Simulation summary

interstitial O near the interface of amorphous SiO2 on amorphous InGaZnO4, 2.9 Å into the amorphous InGaZnO4 from interface 2, bonded to 2 O + 1 Zn at charge +2, bonded to 1 In + 1 Si + 2 Zn at charge -2 / r2SCAN (remark: one site in one model; a metastable level in HSE06; the glass itself may hold the carrier; includes a wider rearrangement of the stack; not converged with the cell's size; an unsure charge correction; its depth differs with its charge; the same calculation in HSE06 missed its lab check) / Fermi level above the amorphous InGaZnO₄ VBM at which charge states -1 and -2 have equal formation energy: 0.73 eV
O vacancy near the amorphous Al₂O₃/amorphous InGaZnO₄ interface, site with 2 Al and 1 In neighbors in amorphous Al₂O₃, 2.0 Å away from interface 1 / HISS (remark: one site in one model; a metastable level in HSE06; the same calculation in HSE06 missed its lab check) / Fermi level above the amorphous InGaZnO₄ VBM at which charge states +1 and 0 have equal formation energy: 2.92 eV
interstitial H near the interface of amorphous HfO2 on amorphous InGaZnO4, 0.3 Å into the amorphous HfO2 from interface 1, bonded to 1 O at charge +1, bonded to 1 In + 1 Zn at charge -1 / TASK (remark: one site in one model; one charge is only metastable; its depth differs with its charge; the same calculation in HSE06 missed its lab check) / Fermi level above the amorphous InGaZnO₄ VBM at which charge states +1 and -1 have equal formation energy: 2.92 eV